Within optB88-vdW, CuDyGe (P6₃mc, #186) is found to have an E_form of -0.72 eV per atom.
When CaGa2O4 (phase not stated) is measured, the static permittivity is 10.6 (ceramic, microwave frequency, sintered at 1275 C). CaGa2O4 (Pna21) was studied in GGA-PBEsol, where its static dielectric constant κ equals 12.6.